Calculated properties

interstitial In near the interface of amorphous HfO2 on amorphous InGaZn4O7, 0.4 Å into the amorphous HfO2 from interface 1, bonded to 4 O at charge +3, bonded to 3 O at charge +1; TASK (remark: one site in one model; shallow levels aren't counted; includes a wider rearrangement of the stack; its depth differs with its charge); stable charge q between the valence and conduction band edges of a-InGaZn4O7 3 e